Simulation summary

OFR2 predicts that intermetallic VRuCoGa (space group F-43m) has a N(E) within ~0.2 eV of EF of 0.697 states/eV per atom, an avg. Fermi velocity vF of 2.079 10⁵ m/s, a spin polarization near EF of 93.67 % and a largest local spin magnetic moment μ_spin of 0.881 Bohr magnetons.